DFT results

Calculations on MnFeCo3Ni2Pd in C2/m with r2SCAN yield a V/N of 11.9 Å³/atom.

With HSE06, we obtain for orthorhombic CuAu5Ag in No. 44 a V/N of 16.9 Å³/atom.